compound & symmetry & system & functional & result & measured \\
\hline
AgI & P63/mmc & - & r2SCAN+D4 & electron DOS mass 0.20 m_0; smallest vertical gap to the next band up among states near the conduction band edge 0.30 eV; effective electron mass m$_{n}$* in the direction of lowest mass 0.16 m_0; effective electron mass m$_{n}$* in the direction of largest mass 0.38 m_0; energy of the next band above the CBM at the same k-point, relative to the CBM 0.55 eV; hole DOS mass 2.32 m_0 & AgI (phase not stated): electron mass 0.53 m_e (weighted average over directions) \\
tetragonal ordered Hf$_{0.5}$Ti$_{0.5}$Ga & P4/mmm & - & DFT (PBE) & net spin moment 0.00 Bohr magnetons per atom & - \\
rhombohedral Ti$_{4}$ScC$_{2}$N$_{3}$ & R$\bar{3}$m & - & r2SCAN meta-GGA & enthalpy of formation -1.64 eV per atom & - \\
tetragonal LuOI & P4/nmm & - & vdW-DF3-opt2 & net spin moment 0.00 Bohr magnetons per atom & - \\
orthorhombic RuMoSi & Pnma & - & r2SCAN, from the Fermi surface & ⟨ω$_{p}$⟩ 2.25 eV & - \\
orthorhombic In$_{2}$PbS$_{4}$ & Pnma & - & r2SCAN meta-GGA & enthalpy of formation -0.75 eV per atom & - \\
orthorhombic HgI$_{2}$ & Pnma & - & r2SCAN meta-GGA & conduction-band effective mass 0.25 m_0 & HgI2 (phase not stated): electron mass 0.37 m_e (single crystal, in the basal plane, 1.2 K, cyclotron resonance) \\
tetragonal SnAlNa & P4/nmm & - & r2SCAN meta-GGA & phonon-limited electrical resistivity at 300 K in the lowest-resistivity direction 54.73 uOhm cm; ratio of the largest to the smallest principal resistivity 53.92; r2SCAN electron-phonon resistivity at 77 K in the Ziman approximation 17.04 uOhm cm; temperature coefficient of resistivity (TCR) due to electron-phonon scattering at 300 K, calculated with r2SCAN 0.35 % per K; τ$_{Drude}$ (300 K, r2SCAN) 6.5 fs; Drude plasma frequency calculated with r2SCAN 3.04 eV & - \\
rhombohedral AlNa$_{2}$RbH$_{6}$ & R3m & - & HSE06 hybrid DFT & calculated energy gap 3.32 eV & - \\
GeI2 & P63/mmc & - & r2SCAN+D4 & conduction-band effective mass 0.57 m_0 & - \\
orthorhombic PtSr$_{2}$N & Cmcm & - & rev-vdW-DF2 & volume 22.7 Å³ per atom & - \\
hexagonal YKO$_{2}$ & P6$_{3}$/mmc & carriers: electrons & a calculation of masses (PBEsol's bands fitted to HSE06's, without spin-orbit coupling) & HSE06 conduction-band effective mass in the light-mass direction 0.60 m_0; HSE06 electron effective mass along the heaviest direction 0.62 m_0; density of states effective mass for electrons m$_{de}$ with the HSE06 hybrid functional 0.80 m_0; assured conduction-band density of states effective mass at the HSE06 level 0.48 m_0; N$_{v}$*K* (electrons, HSE06) 1.5; assured Fermi surface complexity factor for electrons from HSE06 1.0 & - \\
rhombohedral Li$_{5}$NCl$_{2}$ & R$\bar{3}$m & - & r2SCAN meta-GGA & r2SCAN electronic dielectric constant 3.40 & - \\
CaAsO2Cl & P21/m & - & r2SCAN with independent particles and HSE06's gap & high-frequency dielectric constant ε$_{∞}$ in the independent-particle approximation 3.49; V-number 33.7; spread of the absorption onset energy E$_{onset}$ between polarisations 0.27 eV; α at λ = 589 nm 0.00 per μm & - \\
Cs2CuHCl6 & I4/mmm & - & r2SCANh & calculated direct band gap 1.74 eV; ρ 3.28 g/cm³ & - \\
tetragonal MgLiP & P4/nmm & temperature: 600, doping: 20 & a constant relaxation time in r2SCAN with spin-orbit coupling & S (n-type, 10²⁰ cm⁻³, 600 K, constant τ) -231 μV K⁻¹; Seebeck coefficient at 600 K and a hole concentration of 10²⁰ cm⁻³ in the constant relaxation time approximation 293 μV K⁻¹ & - \\